Calculated properties

- Zn$_6$S$_5$Se in Pm, neutral S self-interstitial, 24-atom cell, chemical potentials of the pure elements: r²SCAN+SOC (remark: doubtful: it includes the strain energy of another functional's geometry) formation energy E$_f$ 2.38 eV
- GaAlBP$_3$ in Imm2: hybrid DFT (HSE06) calculated VBM–CBM gap 1.50 eV